| formula | system | theory | remark | thermodynamic transition level ε(+2/+1) relative to the β-Ga2O3 VBM [eV] |
|---|---|---|---|---|
| an O vacancy with added S near the interface of amorphous Al2O3 on β-Ga2O3(-201) | 1.1 Å into the amorphous Al2O3 from interface 1 | TASK | one site in one model; a metastable level in HSE06; includes a wider rearrangement of the stack; the same calculation in HSE06 missed its lab check | 1.51 |